Calculated properties

| compound | space group | method | remark | result |
|---|---|---|---|---|
| Mg2Hg2SSe3 | #156 | r2SCAN+D3(BJ) | - | hole mass (harmonic mean over directions) 0.290 m_e |
| CoRhO4 | P2/m | r2SCAN+D3(BJ) | doubtful: the cell and its end members may not have kept one structure | energy of mixing from CoO2 and RhO2 in the R-3m structure 19.35 meV/atom |